Calculated properties

According to r2SCAN meta-GGA, TiSi3C4 [P-4m2, #115] (-1% biaxial strain parallel to (001)) has an average volume per atom of 10.9 Å^3/atom.

According to PET-OMAD-S (machine-learned potential), Cu3Ir [Pm-3m, #221] has an enthalpy of formation of 0.13 eV per atom.